First-principles data

Na₂MoO₄ (sodium molybdate) (space group Fddd); r2SCAN; elastic tensor component C11 66.6 GPa; elastic tensor component C12 18.0 GPa; elastic tensor component C13 29.3 GPa; elastic tensor component C22 61.6 GPa; elastic tensor component C23 8.4 GPa; elastic tensor component C33 118 GPa